Simulation summary

| Formula | Space group | System | Functional | Average DOS within approximately ±0.2 eV of the Fermi level [states/eV per atom] | Average electron speed at the Fermi level [10⁵ m/s] |
|---|---|---|---|---|---|
| YZn2Ge | P4/mmm | biaxially strained by +2.4% in the (001) plane | MN12-SX | 0.269 | 10.44 |